Computed values

HSE06 hybrid DFT predicts that nitrogen incorporated in place of oxygen in an amorphous oxide of In, Ga and Zn in the atomic ratio 2:2:1 (mean value over the sites) (remark: a learned potential made the glass; not checked against measurements, and a related check on crystals missed; a single hole may be bound too weakly) has an effective correlation energy U_eff of 0.14 eV.